TiFeZn in I4mm, No. 107 / r²SCAN / net magnetization 0.3 μ_B/atom
Ba2Ti13O22 in P21 / r²SCAN+U / net magnetization 0.0 μ_B/atom
TiCrMnAl in F4̄3m, No. 216 / r²SCAN / net magnetization 0.6 μ_B/atom
Y₇Ni₁₆ in I4̄2m, No. 121 / r²SCAN / net magnetization 0.0 μ_B/atom